First-principles data

formula	space group	theory	remark	strongest IR peak position in HSE06 [cm^-1]
Bi4Ge5BO17F	P1	hybrid DFT (HSE06)	with a line 94% as strong at 773 cm⁻¹	1068